Crystal & Space group & Case & Functional & Lowest optical phonon at the zone centre (negative if imaginary) [cm⁻¹] \\
\hline
CsO8S2Sc & #164 & - & SevenNet-0 (machine-learned potential) & -54.75 \\
Hf5Cd & P4/mmm & +2% uniaxial strain along [100], other dimensions held & DFT-PBEsol & 50.79 \\